DFT results

* (101) surface of α-cristobalite SiO2 with 4.9 Q³ silanols per nm², reaction O-GaMe2* + iPrOH → O-GaMe(OiPr)* + CH4 (co-reactant's ligand exchange; following O-H* + GaMe3 → O-GaMe2* + CH4; the grafted Ga is bonded to one O and one OH of the surface), cell area 1.63 nm²: transition-state theory on HSE06-D3(BJ)//r2SCAN+rVV10 with a ωB97M-V cluster correction (remark: r2SCAN+rVV10 missed its lab check on barriers) decadic logarithm of the unimolecular rate constant (s⁻¹) for reaction of the adsorbed complex at 100 °C -3.5, decadic logarithm of the unimolecular rate constant (s⁻¹) for reaction of the adsorbed complex at 200 °C 0.0, decadic logarithm of the unimolecular rate constant (s⁻¹) for reaction of the adsorbed complex at 300 °C 2.3, decadic logarithm of the unimolecular rate constant (s⁻¹) for reaction of the adsorbed complex at 400 °C 3.9